* an isolated pair of neutral Ti and Co atoms, lowest electronic state found, spin-unrestricted: scalar-relativistic r2SCAN net unpaired electron count at an internuclear distance of 1.1 Å 1, net unpaired electron count at an internuclear distance of 1.2 Å 1, net unpaired electron count at an internuclear distance of 1.3 Å 1, net unpaired electron count at an internuclear distance of 1.4 Å 1, net unpaired electron count at an internuclear distance of 1.5 Å 1, net unpaired electron count at an internuclear distance of 1.6 Å 1
* gas-phase dissociation GeMe2(OH)2⁺ → GeMe(OH)2 + CH3⁺: ωB97M-V//ωB97X-D3(BJ) (remark: not checked against measurements) fragmentation energy at 0 K 3.59 eV